At the r2SCAN+rVV10 level, tetragonal BiBr2GdO2 in P4mm shows an average QTAIM charge of Gd of 2.12 e, an average QTAIM charge of Bi of 1.88 e, an average QTAIM charge of O of -1.30 e and an average QTAIM charge of Br of -0.70 e.
At the r2SCAN level, tetragonal HfNbOSc2 in P4/mmm shows a CIELAB lightness L* of 79, an a* of 1, a CIELAB yellow-blue coordinate b* of 2 and a CIELAB chroma C* of 3.
According to r2SCAN, monoclinic CaO3Se in P21/c has an effective electron mass at 3° to the ab-plane normal of 0.97 m₀, an electron effective mass along a direction 3° from [100] of 1.3 m₀ and a me*[010] of 5.4 m₀.
At the GW (G₀W₀@r2SCAN) level, monoclinic N6ScY5 in C2/m shows a calculated VBM–CBM gap of 1.1 eV.
At the r2SCAN level, tetragonal CuIn2S4 in I-4 shows a magnetic moment on the copper atom of 0.30 μ_B and a magnetic moment on the sulfur atom of 0.08 μ_B.
According to r2SCAN+rVV10, Fr5PuO6 in C2/m has a ΔEf of -2.0 eV atom⁻¹.
According to r2SCAN+rVV10, monoclinic AgLa6Te5 in C2/m has a 4d orbital population per Ag atom (occupied states) of 9.7, an occupied Ag 4d band centre relative to EF of -5.18 eV, a 5d orbital population per La atom (occupied states) of 2.2, an occupied La 5d band centre relative to EF of -2.58 eV, a 4f orbital population per La atom (occupied states) of 0.2 and an occupied La 4f band centre relative to EF of -2.23 eV.
At the r2SCAN level, monoclinic La2SiSn in P21/m shows a net magnetization of 0.0 Bohr magnetons per atom.